orthorhombic Cr2Mn (Cmcm, no. 63), +1.6% biaxial strain in the (010) plane, other dimensions held by WC → density of states within about 0.2 eV of the Fermi energy 1.280 states/eV per atom
cubic WSi (P213, no. 198) by LDA → density of states within about 0.2 eV of the Fermi energy 0.574 states/eV per atom
CuSnS3 (R-3), -0.75% uniaxial strain along [0001] by r2SCAN-L → density of states within about 0.2 eV of the Fermi energy 0.719 states/eV per atom
monoclinic Ta2W2Nb (C2/m, no. 12) by r2SCAN → density of states within about 0.2 eV of the Fermi energy 0.873 states/eV per atom